ωB97M-V//r2SCAN+rVV10 predicts that the etch step *InF4 + *O + HF(g) + HF(g) → *InF4-F + *O-H + HF(g) (HF splitting its H-F bond over InF4 and O, with a second HF as the proton's relay) on fluorinated bixbyite In2O3(111), with 10.1 F per nm² (1.78 nm² cell) (remark: not checked against measurements; a barrierless path may exist; a higher saddle may lie on the way; the saddle covers only a later part of the step; the saddle covers only part of the step; the saddle may be that of another motion; the surface has many forms, and lower ones may exist) has a reverse barrier height referenced to the adsorbed products of 0.26 eV.